{"formula": "pristine (001) facet of monoclinic-phase HfO2", "case": "ordered monolayer of the phosphonic acid C6H6F9O3P (R-PO(OH)2 → RPO3H* + H*, R = 1H,1H,2H,2H-perfluorohexyl, H* on a surface anion), Γ = 3.79 molecules nm⁻², 1/cell", "xc": "rev-vdW-DF2", "remark": "not checked against measurements; the surface may rebuild to a lower form", "energy of reaction per attached molecule starting from the unfunctionalised substrate and the gas (negative if downhill) [eV]": -3.89, "grafting energy per unit area from the vapour onto the ungrafted surface (negative = favourable) [eV/nm²]": -14.7}
{"formula": "uncoated GaN(10-10) substrate", "case": "ordered monolayer of the alcohol C8H18O (R-OH → RO* + H*, R = octyl, H* on a surface anion), Γ = 4.06 molecules nm⁻², 2/cell", "xc": "optB88-vdW on rev-vdW-DF2 geometries", "remark": "not checked against measurements", "energy of reaction per attached molecule starting from the unfunctionalised substrate and the gas (negative if downhill) [eV]": -3.37}
{"formula": "pristine Ir(111)", "case": "ordered monolayer of the thiol C10H5F17S (R-SH → RS* + ½ H2, R = 1H,1H,2H,2H-perfluorodecyl), Γ = 2.62 molecules nm⁻², 1/cell", "xc": "rev-vdW-DF2", "remark": "not checked against measurements; a thicker slab probably binds a little more strongly", "energy of reaction per attached molecule starting from the unfunctionalised substrate and the gas (negative if downhill) [eV]": -2.47, "grafting energy per unit area from the vapour onto the ungrafted surface (negative = favourable) [eV/nm²]": -6.5}
{"formula": "uncoated MgO(100) substrate", "case": "ordered monolayer of the carboxylic acid C11H5F17O2 (R-COOH → RCOO* + H*, R = 1H,1H,2H,2H-perfluorodecyl, H* on a surface anion), Γ = 3.25 molecules nm⁻², 2/cell", "xc": "rev-vdW-DF2", "remark": "not checked against measurements", "energy of reaction per attached molecule starting from the unfunctionalised substrate and the gas (negative if downhill) [eV]": -2.05, "grafting energy per unit area from the vapour onto the ungrafted surface (negative = favourable) [eV/nm²]": -6.6}
{"formula": "bare tetragonal SrTiO3(001), TiO2-ended", "case": "ordered monolayer of the thiol C8H18S (R-SH → RS* + H*, R = octyl, H* on a surface anion), Γ = 4.95 molecules nm⁻², 3/cell", "xc": "rev-vdW-DF2", "remark": "not checked against measurements; protons moved, so the layer isn't quite the equation's product", "energy of reaction per attached molecule starting from the unfunctionalised substrate and the gas (negative if downhill) [eV]": -1.63, "grafting energy per unit area from the vapour onto the ungrafted surface (negative = favourable) [eV/nm²]": -8.1}
{"formula": "bare wurtzite ZnO(10-10)", "case": "ordered monolayer of the carboxylic acid C3H6O2 (R-COOH → RCOO* + H*, R = ethyl, H* on a surface anion), 2.98 molecules per nm², 1 per cell", "xc": "BEEF-vdW on rev-vdW-DF2 geometries", "remark": "not checked against measurements", "energy of reaction per attached molecule starting from the unfunctionalised substrate and the gas (negative if downhill) [eV]": -2.26}
{"formula": "pristine Cu(100)", "case": "ordered monolayer of the phosphonic acid C11H26NO3P (R-PO(OH)2 → RPO3H* + ½ H2, R = 11-aminoundecyl), Γ = 3.94 molecules nm⁻², 1/cell", "xc": "r2SCAN+rVV10 on rev-vdW-DF2 geometries", "remark": "not checked against measurements", "energy of reaction per attached molecule starting from the unfunctionalised substrate and the gas (negative if downhill) [eV]": -2.88, "substrate work function before coating [eV]": 4.69}
{"formula": "pristine Ag(111)", "case": "ordered monolayer of the carboxylic acid C7HF5O2 (R-COOH → RCOO* + ½ H2, R = pentafluorophenyl), Γ = 3.47 molecules nm⁻², 2/cell", "xc": "optB88-vdW on rev-vdW-DF2 geometries", "remark": "not checked against measurements", "energy of reaction per attached molecule starting from the unfunctionalised substrate and the gas (negative if downhill) [eV]": -1.02}
{"formula": "hydroxylated (-111) surface of monoclinic ZrO2, with 4.5 bridging OH per square nanometre", "case": "ordered monolayer of the silanetriol C10H7F17O3Si (O-H* + R-Si(OH)3 → O-Si(OH)2R* + H2O, R = 1H,1H,2H,2H-perfluorodecyl), Γ = 2.25 molecules nm⁻², 1/cell", "xc": "optB88-vdW on rev-vdW-DF2 geometries", "remark": "not checked against measurements; the silanes aren't cross-linked; protons moved, so the layer isn't quite the equation's product; includes a rearrangement of the surface", "energy of reaction per attached molecule starting from the unfunctionalised substrate and the gas (negative if downhill) [eV]": -2.68}
{"formula": "clean tetragonal W2N(001) with the β-Mo2N structure", "case": "ordered monolayer of the amine C12H27N (R-NH2 → RNH2*, R = dodecyl), Γ = 3.64 molecules nm⁻², 2/cell", "xc": "r2SCAN+rVV10 on rev-vdW-DF2 geometries", "remark": "not checked against measurements; the uncoated surface has a lower, rebuilt form", "energy of reaction per attached molecule starting from the unfunctionalised substrate and the gas (negative if downhill) [eV]": -2.44}
{"formula": "pristine Rh(111)", "case": "ordered monolayer of the phosphonic acid C6H7O3P (R-PO(OH)2 → RPO3* + H2, R = phenyl), Γ = 3.22 molecules nm⁻², 1/cell", "xc": "BEEF-vdW on rev-vdW-DF2 geometries", "remark": "not checked against measurements", "energy of reaction per attached molecule starting from the unfunctionalised substrate and the gas (negative if downhill) [eV]": -0.61, "substrate work function before coating [eV]": 5.37}
{"formula": "uncoated ZrN(100) substrate", "case": "ordered monolayer of the thiol C4H10S (R-SH → RS* + ½ H2, R = butyl), Γ = 3.82 molecules nm⁻², 2/cell", "xc": "optB88-vdW on rev-vdW-DF2 geometries", "remark": "not checked against measurements", "energy of reaction per attached molecule starting from the unfunctionalised substrate and the gas (negative if downhill) [eV]": -2.37}